Computed values

[HSE06] wurtzite AlN, magnesium–zirconium complex (MgAl–ZrAl), charge +1, spin 1/2, about Cs symmetry, nucleus: Al with 4 N at 1.89 to 1.90 Å, 2.85 Å from the atom with the most spin: quadrupole coupling eQVzz/h of ²⁷Al = 1.20 MHz, field-gradient asymmetry η = 0.03, net spin on the atom (in its Voronoi cell) = -0.005 electrons, net s spin on the atom (in its PAW sphere) = 0.001 electrons, net p spin on the atom (in its PAW sphere) = -0.002 electrons, net d spin on the atom (in its PAW sphere) = -0.001 electrons